First-principles data

Formula & Symmetry & Case & Theory & Remark & Result \\
\hline
HfZrTiSe6 & P312, trigonal & (0001) plane strained biaxially by +1% & rev-vdW-DF2 & - & density of states within about 0.2 eV of the Fermi energy 0.151 states/eV per atom; E_strain 1.627 meV atom⁻¹; average in-plane stress (tensile positive) 1.209 GPa \\
Pt2CuAl4 & I4/mmm, tetragonal & - & OFR2 & - & density of states within about 0.2 eV of the Fermi energy 0.312 states/eV per atom \\
InSc2BSb4 & P-4m2, tetragonal & - & MS-PBEl & - & density of states within about 0.2 eV of the Fermi energy 0.172 states/eV per atom \\
SnHfMoS6 & P3m1 & - & HSEsol+SOC & - & density of states within about 0.2 eV of the Fermi energy 0.160 states/eV per atom \\
NaCrF6 & Fm-3m, cubic & - & r2SCAN meta-GGA & doubtful: the average over energy may be far from the value at the Fermi level itself, and can even change the other way & density of states within about 0.2 eV of the Fermi energy 0.958 states/eV per atom \\
Lu2CuO4 & I4/mmm, tetragonal & at the lattice parameters of La2CuO4 & optB88-vdW & - & density of states within about 0.2 eV of the Fermi energy 0.107 states/eV per atom \\
Au3In & Pmmn, orthorhombic & (001) plane strained biaxially by +2.25% & DFT (PBEsol) & - & density of states within about 0.2 eV of the Fermi energy 0.328 states/eV per atom; average in-plane stress (tensile positive) 2.121 GPa \\
Ag7Tl & Fm-3m, cubic & - & r2SCAN meta-GGA & doubtful: the k-mesh, or the interpolation on it, may be too coarse & density of states within about 0.2 eV of the Fermi energy 0.208 states/eV per atom \\
CoAu2AgIn2 & R3m, rhombohedral & - & r2SCAN+rVV10 & - & density of states within about 0.2 eV of the Fermi energy 0.453 states/eV per atom; spin polarization near the Fermi level -17.30 %; largest local spin magnetic moment μ_spin 2.226 Bohr magnetons \\
TiV3In2B2 & P3m1, trigonal & - & r2SCAN+D3(BJ) & - & density of states within about 0.2 eV of the Fermi energy 0.448 states/eV per atom \\
Ag4Mg5Al & P4/mmm, tetragonal & - & MS-B86bl & doubtful & density of states within about 0.2 eV of the Fermi energy 0.306 states/eV per atom \\
Co4Ni5Pt & Amm2, orthorhombic & +3.6% [100]/[001] shear strain & r2SCAN meta-GGA & - & density of states within about 0.2 eV of the Fermi energy 0.787 states/eV per atom; spin polarization near the Fermi level -63.87 %; largest local spin magnetic moment μ_spin 2.024 Bohr magnetons; E_strain 6.130 meV atom⁻¹; shear stress 4.882 GPa \\